[PET-OMat-S (machine-learned potential)] orthorhombic HfNbTi2Si4 (Pmmm, #47), (100) in-plane biaxial strain of +1.6%, no out-of-plane cell relaxation: strain-induced change in total energy = 7.421 meV per atom, average in-plane normal stress (+ tensile, − compressive) = 4.569 GPa
[GGA-PBEsol] cubic SrHF (F-43m, #216), (001) in-plane biaxial strain of +1.5%, no out-of-plane cell relaxation: strain-induced change in total energy = 2.310 meV per atom, average in-plane normal stress (+ tensile, − compressive) = 1.845 GPa